At the PBEsol level, an individual titanium atom adsorbed on the (110) surface of copper under an equibiaxial compressive strain of 3% (remark: not checked against measurements; the adatom is metastable, as it's lower once it enters or rearranges the surface) shows a ΔE_hop, easy direction of 0.080 eV, an Ea for hopping along the second-fastest diffusion direction of 1.743 eV and an energy barrier for the exchange mechanism with a surface atom of 0.080 eV.
At the PBEsol level, Mn/Au(111) (single adatom) (remark: the same calculation in r2SCAN+rVV10 missed its lab check on barriers) shows a ΔE_hop, easy direction of 0.079 eV and an energy barrier for the exchange mechanism with a surface atom of 0.739 eV.
According to rev-vdW-DF2, an isolated Mn adatom on F-passivated Si(111) with one F per top-layer Si atom (remark: the same calculation in r2SCAN+rVV10 missed its lab check on barriers; functionals disagree on its spin; an idealized termination) has a ΔE_hop, easy direction of 0.165 eV.
According to RPBE, a single Ru adatom on Ta(110) with Mg in a quarter of its top layer (remark: not checked against measurements; the adatom is metastable, as it's lower once it enters or rearranges the surface; the added element's arrangement is assumed) has a ΔE_hop, easy direction of 1.832 eV, an Ea for hopping along the second-fastest diffusion direction of 1.832 eV and an energy barrier for the exchange mechanism with a surface atom of 0.963 eV.